At the ωB97X-D3(BJ) level, gaseous NiO⁻ (quartet, anion of: nickel monoxide) (remark: a ground state's spin is unsure) shows a zero-point energy of 0.052 eV and a harmonic wavenumber of 842 cm-1.

According to ωB97X-D3(BJ), gaseous BrF5⁻ (doublet, anion of: bromine pentafluoride) has a zero-point energy of 0.234 eV, a lowest harmonic wavenumber of 123 cm-1 and a highest harmonic wavenumber of 555 cm-1.

According to ωB97X-D3(BJ), gaseous PMe2(OSiMe3)⁺ (doublet, cation of: dimethyl(trimethylsiloxy)phosphine) has a zero-point energy of 5.247 eV.

At the ωB97X-D3(BJ) level, gaseous SiMe2Br2⁺ (doublet, cation of: dibromodimethylsilane) shows a zero-point energy of 2.088 eV.

According to ωB97X-D3(BJ), gaseous ReOCl (name: chlorooxorhenium) has a zero-point energy of 0.103 eV.

According to ωB97X-D3(BJ), gaseous AlMe2(OSiMe3) (name: dimethyl(trimethylsiloxo)aluminium) has a zero-point energy of 5.108 eV.

At the ωB97X-D3(BJ) level, gaseous CoCl2(NH3)⁻ (triplet, in loosely held pieces, anion of: amminedichlorocobalt) shows a zero-point energy of 1.036 eV, a lowest harmonic wavenumber of 28 cm-1 and a highest harmonic wavenumber of 3594 cm-1.

At the ωB97X-D3(BJ) level, gaseous Hf(OiPr)3⁻ (singlet, anion of: triisopropoxohafnium) shows a zero-point energy of 7.960 eV.

At the ωB97X-D3(BJ) level, gaseous BBr3 (name: boron tribromide) shows a zero-point energy of 0.168 eV.

According to ωB97X-D3(BJ), gaseous Sn(NMe2)4⁺ (doublet, cation of: tetrakis(dimethylamido)tin (TDMASn)) has a zero-point energy of 8.934 eV.

According to ωB97X-D3(BJ), gaseous TeOF⁻ (singlet, anion of: fluorooxotellurium) has a zero-point energy of 0.093 eV.

At the ωB97X-D3(BJ) level, gaseous ZnCl(OMe)⁺ (doublet, cation of: chloro(methoxo)zinc) shows a zero-point energy of 1.077 eV, a lowest harmonic wavenumber of 68 cm-1 and a highest harmonic wavenumber of 3178 cm-1.